{"formula": "In3Ga2Tl2P7", "sg": "R3m, No. 160", "xc": "PBEsol", "C44 [GPa]": 29.32, "VRH Poisson's ratio": 0.285, "polycrystalline longitudinal sound velocity [km/s]": 4.518, "shear sound speed (polycrystalline) [km/s]": 2.479, "ΘD (elastic) [K]": 284.0}
{"formula": "CaGaAlTe4", "sg": "P4/nbm", "xc": "PET-OMat-S+D3(BJ) (machine-learned potential)", "C44 [GPa]": 19.97, "VRH Poisson's ratio": 0.264, "polycrystalline longitudinal sound velocity [km/s]": 3.231, "shear sound speed (polycrystalline) [km/s]": 1.830, "ΘD (elastic) [K]": 194.8}